Simulation summary

r2SCAN-D4/SMD//B3LYP-D4 predicts that the H3PO4-assisted hydrolysis of the Si–Si bond in the silicon cluster model Si(SiH3)2(OH)-SiH3 in aqueous solution (adduct-free direct pathway, 1 M etchant, 3 added explicit waters) (remark: this method missed its lab check; the change with temperature is unreliable) has a log10 of the reaction rate per bond in 1/s from the Eyring equation at 80 °C with 1 M etchant of -6.4 and a log10 of the reaction rate per bond in 1/s from the Eyring equation at 160 °C with 1 M etchant of -4.8.
rev-vdW-DF2//r2SCAN+rVV10 gives the reaction Ru(tmm)(CO)3 → Ru(tmm)(CO)2* + CO (Ru(tmm)(CO)3 = tricarbonyl(trimethylenemethane)ruthenium) at a full inhibitor layer of 3-hexyne (bound by hexyne + H* → C6H11*; 2.5 per nm²) on amorphous HfO2 with 6.7 OH per nm² (1.19 nm² cell) (remark: not checked against measurements; one patch of a glass that a learned potential made; the separated products may be too high) an overall energy change of reaction from isolated reactants to isolated products of 2.28 eV.
r2SCAN+rVV10 predicts that the reaction Al-O + H2O → Al-OH + H-O of one molecule with one Al-O bond in amorphous-phase HfAl2O5 (at one 1.77 Å bond picked as typical, with the attacked Al bonded to 4 O, and the leaving O to 2 Al and 1 Hf at angles of 113° and 142° to the bond, at the transition state) (remark: a learned potential made the glass; other bonds change too; the attacked bond doesn't fully break; a higher saddle may lie on the way) has a distance between the attacked Al and the leaving O of 1.87 angstrom, a separation between the Al under attack and the incoming molecule's O of 2.28 angstrom, a distance between the O of the molecule and the transferred H of 1.29 angstrom and an internuclear distance r from the migrating H to the leaving-group O of 1.12 angstrom.
ωB97X-D3(BJ) gives gaseous V(NEtMe)3⁻ (quartet, anion of: tris(ethylmethylamido)vanadium) a zero-point energy correction of 8.877 eV.